PBEsol run on MoCo2 (Cmcm) finished: volume = 11.6 Å³ per atom
PET-MAD-S 1.6 (machine-learned potential) run on Cd3O2Cl2 (P21/c) finished: volume = 18.5 Å³ per atom